When CH2OH* on Ir(211) with C5H5 preadsorbed at 1.6 nm⁻² (1.82 nm² surface supercell) is calculated with optB88-vdW//rev-vdW-DF2 (remark: the same calculation in rev-vdW-DF2 missed its lab check on clean surfaces), the formation energy (against CH4(g), H2O(g) and H2(g)) is 0.39 eV.

When SiF2N(CH3)2 adsorbed on Si/Ti-terminated Ti5Si3(0001) is calculated with r²SCAN+rVV10//rev-vdW-DF2 (remark: the same calculation in rev-vdW-DF2 missed its lab check; run without spin, with rev-vdW-DF2's change with spin added; the program warned about an electronic state), the formation energy (against CH4(g), NH3(g), SiH4(g), HF(g) and H2(g)) is -3.60 eV.

We ran rev-vdW-DF2 on Al(C2H5)Cl adsorbed on Al-terminated Ni2Al3(10-11) (remark: this method missed its lab check) and found that its formation energy (against Al(s), CH4(g), HCl(g) and H2(g)) is -0.93 eV.

We ran rev-vdW-DF2 on CHCN on the Al/Cu-terminated η2-CuAl(001) surface, with a the longest and b the shortest cell axis (remark: this method missed its lab check) and found that its formation energy (against CH4(g), NH3(g) and H2(g)) is 2.61 eV.

When SiH2CH3 on the Si-terminated TiSi2(111) slab (Strukturbericht C54, initial I adatom density 5.9 per nm²) (1.36 nm² surface supercell) is calculated with optB88-vdW//rev-vdW-DF2 (remark: the same calculation in rev-vdW-DF2 missed its lab check on clean surfaces; the surface itself rearranges; the layer has a lower arrangement that the search missed), the formation energy (against CH4(g), SiH4(g) and H2(g)) is 0.02 eV and the change in adsorption energy from the clean surface (positive if weaker) is 0.27 eV.

We ran HSE06+D3(BJ) on S on O's site near the interface of amorphous SiO2 on monolayer MoS2 (2.5 Å into the amorphous SiO2 from interface 2, at a site bonded to 2 Si, Fermi level at the VBM of monolayer MoS2, against orthorhombic S8 and O2 molecules) (remark: one site in one model; not checked against measurements) and found that its formation energy (charge 0) is 3.03 eV.

When interstitial H near the Al2O3/GaAs(001) interface, the GaAs being As-terminated (7.3 Å into the GaAs from interface 2, the lower As-terminated (001) face of GaAs against Al2O3, bonded to 1 As + 1 Ga at charge +1, bonded to 1 Ga at charge -1, Fermi level at the VBM of GaAs, against H2 molecules) is calculated with r²SCAN (remark: one site in one model; its depth differs with its charge; not checked against measurements), the formation energy (charge -1) is 2.17 eV.

When vanadium in place of silicon close to where SiO2 meets the polar surfaces of the 4H polytype of SiC (1.3 Å into the 4H-SiC from interface 2, the C face, (000-1), of 4H-SiC against SiO2, at a site bonded to 4 C, Fermi level at the VBM of 4H-SiC, against bcc V and Si) is calculated with HISS (remark: one site in one model; a hybrid's energy for a metal is a doubtful reference; not checked against measurements), the formation energy (charge +1) is 0.58 eV, the formation energy (charge 0) is 1.46 eV and the formation energy (charge -1) is 3.68 eV.

We ran optB88-vdW//rev-vdW-DF2 on SiH3SiHSiH3 adsorbed on Si-terminated NbSi2(10-12) precovered with 3.9 N(CH3)2 per nm² (1.53 nm² cell) (remark: the same calculation in rev-vdW-DF2 missed its lab check on clean surfaces; the surface itself rearranges; the layer rearranges into a higher form than its reference, and a lower one may exist; an adsorbed state may be short-lived) and found that its formation energy (against SiH4(g) and H2(g)) is -0.75 eV and its change in adsorption energy from the clean surface (positive if weaker) is 0.50 eV.

When an O vacancy near the interface of amorphous HfO2 on monolayer WSe2 (5.2 Å into the amorphous HfO2 from interface 1, at a site bonded to 4 Hf, Fermi level at the VBM of monolayer WSe2, against O2 molecules) is calculated with HSE06+D3(BJ) (remark: one site in one model; not checked against measurements), the formation energy (charge +1) is 5.05 eV and the formation energy (charge 0) is 6.21 eV.

When SiH3SiH2 adsorbed on Ru(10-15) precovered with 1.8 acac per nm² (1.69 nm² cell, acac: acetylacetonate) is calculated with r²SCAN+rVV10//rev-vdW-DF2 (remark: the same calculation in rev-vdW-DF2 missed its lab check on clean surfaces; an adsorbate has partly split; an adsorbed state may be short-lived), the formation energy (against SiH4(g) and H2(g)) is -4.92 eV.

When interstitial O in amorphous In-Ga-Zn oxide (In:Ga:Zn = 2:3:1) (at a site where it rests at charge 0 as a peroxide ion, with O bonded to Ga at 2.09 Å, In at 2.26 Å, In at 2.42 Å, and O bonded to In at 2.18 Å, In at 2.28 Å, Fermi level at the conduction band minimum, against ½O2) is calculated with DD-PBE0 (remark: a learned potential made the glass; not checked against measurements, and a related check on crystals missed; one site in one model), the formation energy (charge 0) is 0.93 eV.

We ran r²SCAN on F_O in amorphous In-Ga-Zn-O (In:Ga:Zn = 1:3:2) (O site, pre-defect bonds 1.84/1.85 Å to Ga and 1.99 Å to Zn, EF = EC, vs. ½F2 and ½O2) (remark: a learned potential made the glass; not checked against measurements; one site in one model; it settled at another place or with other bonds) and found that its formation energy (charge +1) is -0.86 eV.

We ran HISS on interstitial H near the interface of SiO2 on Si(001) under 1.5% biaxial tension (1.2 Å into the amorphous SiO2 from interface 1, bonded to 1 Si at charge +1, bonded to 1 H at charge -1, Fermi level at the VBM of Si, against H2 molecules) (remark: one site in one model; its rebonding leaves an atom further out short of a bond; the defect moves or rebonds away from this site; not converged with the cell's size; its depth differs with its charge; not checked against measurements) and found that its formation energy (charge -1) is 2.29 eV.

When SiH2I adsorbed on Si-terminated IrSi(011) (axes b < a < c) precovered with 4.4 PF3 per nm² (1.57 nm² cell) is calculated with optB88-vdW//rev-vdW-DF2 (remark: the same calculation in rev-vdW-DF2 missed its lab check on clean surfaces; an adsorbed state may be short-lived), the formation energy (against SiH4(g), HI(g) and H2(g)) is -0.94 eV and the change in adsorption energy from the clean surface (positive if weaker) is 1.52 eV.

We ran optB88-vdW//rev-vdW-DF2 on OH/Si-terminated TaSi2(10-12) with an O precoverage of 11.8 nm⁻² (1.53 nm² surface supercell) (remark: the same calculation in rev-vdW-DF2 missed its lab check on clean surfaces; the surface itself rearranges; the layer rearranges into a lower form than its reference; the layer has a lower arrangement that the search missed) and found that its formation energy (against H2O(g) and H2(g)) is -2.41 eV and its change in adsorption energy from the clean surface (positive if weaker) is -1.25 eV.

We ran HSE06 (relaxed in HSE06) on Cl_O in amorphous In-Ga-Zn-O (In:Ga:Zn = 1:4:1) (mean over sites, Fermi level at the conduction band minimum, against ½Cl2 and ½O2) (remark: a learned potential made the glass; not checked against measurements; some of its traps are shallow in r2SCAN, and may ionise in a larger cell) and found that its formation energy (charge -1) is 3.25 eV.

When CH2OH* on C6H6-precovered Mo(110), 1.7 C6H6 nm⁻² (1.75 nm² surface supercell) is calculated with r²SCAN+rVV10//rev-vdW-DF2 (remark: the same calculation in rev-vdW-DF2 missed its lab check on clean surfaces), the formation energy (against CH4(g), H2O(g) and H2(g)) is 0.55 eV.

We ran rev-vdW-DF2 on atomic H adsorbed on Si-terminated Mo3Si(110) precovered with 4.4 Cl per nm² (1.35 nm² cell) (remark: this method missed its lab check on clean surfaces) and found that its formation energy (against H2(g)) is -0.21 eV and its change in adsorption energy from the clean surface (positive if weaker) is -0.12 eV.

We ran r²SCAN on In_Hf point defect close to the interface of amorphous HfO2 on amorphous In2O3 (located 0.4 Å from interface 1 within amorphous HfO2, 6 O nearest neighbours, EF at VBM(a-In2O3), μ referenced to tetragonal In, hcp Hf) (remark: one site in one model; not converged with the cell's size; not checked against measurements) and found that its formation energy (charge -1) is 7.67 eV.

When C on Si's site near the interface of pseudomorphic Si0.75Ge0.25 on Si(001) (2.0 Å into the Si from interface 1, at a site bonded to 4 Si, Fermi level at the VBM of Si0.75Ge0.25, against graphite and Si) is calculated with HSE06 (remark: one site in one model; not checked against measurements), the formation energy (charge 0) is 1.55 eV.

We ran HISS on a single O2 molecule in an interstitial position in amorphous 5:1 Ga-Zn oxide (void-adjacent site where it sits as triplet O2 in charge state 0, neither O bonded to a metal, EF at the CBM, relative to O2 gas) (remark: a learned potential made the glass; not checked against measurements, and a related check on crystals missed; without dispersion; one site in one model) and found that its formation energy (charge 0) is 0.88 eV, its formation energy (charge -1) is -1.07 eV and its formation energy (charge -2) is -2.36 eV.

When interstitial F in amorphous In-Ga-Zn oxide (In:Ga:Zn = 1:2:1) (mean over 3 sites with 2 Ga around the defect's anion, Fermi level at the conduction band minimum, against ½F2) is calculated with HSE06 (remark: a learned potential made the glass; not checked against measurements), the formation energy (charge -1) is -3.43 eV.

We ran r²SCAN on oxygen vacancy near the interface of (0001)-oriented GaN with Al2SiO5 (1.5 Å into the amorphous Al2SiO5 from interface 2, the N face, (000-1), of GaN against Al2SiO5, at a site bonded to 2 Al + 1 Si, Fermi level at the VBM of GaN, against O2 molecules) (remark: one site in one model; the defect moves or rebonds away from this site; its rebonding leaves an atom further out short of a bond; a lower structure may be missing; not checked against measurements) and found that its formation energy (charge +2) is 0.50 eV.